DFT results

Formula  Symmetry  Functional  Mixing energy relative to TeSeO4 and TeSO4 in the Ima2 structure [meV/atom]
Te2SeSO8  Cm  PBEsol  -0.711